DFT results

With r²SCAN with HSE06 band edges, we obtain for F at an interstitial site (F_i) in monoclinic HfO2 (remark: a lower state may be missing; the guest may have taken a host atom's site; the host's gap may be too narrow; the carriers probably lie mostly on the host's atoms) a charge-state transition level (+/-) referenced to the VBM of 1.66 eV and a charge-state transition level (+/-) under the CBM of 4.03 eV.